Simulation summary

ScInGa2O6 [R3], N substituting for O (site 2 of 2), 8.33% N | GGA-PBEsol | lattice constant a: 5.232 Å | lattice constant c: 13.82 Å | mean distance from the doped site to its 4 nearest neighbours: 2.115 Å | change in volume per atom: 1.023 %
In₃ScO₆ [R3, no. 146] | GGA-PBEsol | shear modulus (Hill average): 66.53 GPa | Young's modulus (Hill average): 176.7 GPa | elastic constant C11: 288.0 GPa | elastic constant C12: 152.4 GPa | elastic constant C13: 116.8 GPa | elastic constant C33: 220.5 GPa
AlGa₃In₂N₆ [P3m1, no. 156] | GGA-PBEsol | bulk modulus: 166 GPa
Sc₅Cl₈ [C2/m, no. 12] | PBE+D3(BJ) | lattice constant a: 18.25 Å | lattice constant b: 3.528 Å | lattice constant c: 12.95 Å | density: 2.809 g/cm³ | mean distance to the nearest neighbour: 2.515 Å | β of the conventional cell: 133.8 °
Na6HgSb [P-6m2], neutral O interstitial, 24-atom cell | GGA-PBE | density of states within about 0.4 eV of the Fermi level: 0.328 states/eV per atom
chalcopyrite GaAgS₂ (110) surface, 6.0 Å slab | PET-OMAD-S+D3(BJ) (machine-learned potential) | surface energy: 0.7 J/m²
Sr3Ca5 [I4/mmm] | GGA-PBE | volume: 47 Å³ per atom
orthorhombic PtSi [Pnma], (001) surface, 8.9 Å film | rev-vdW-DF2 | work function: 5.0 eV [experiment: PtSi (Pnma): work function = 4.97 eV]